Computed values

a free-standing (101) film of 6 cation layers cut from tetragonal (P42/nmc) ZrO2 (indexed on a 3.6 × 3.6 × 5.2 Å cell, 1×2 cell, bare, doped with 2 Al for Zr and 1 O vacancy per 91 Å² cell, dopants in the second cation layer) was studied in one-shot HSE06 on r²SCAN+rVV10 orbitals and geometries (remark: not checked against measurements; includes a move of the O vacancy to the surface), where its solution energy (taking up corundum and giving off monoclinic ZrO2) equals 0.375 eV per Al.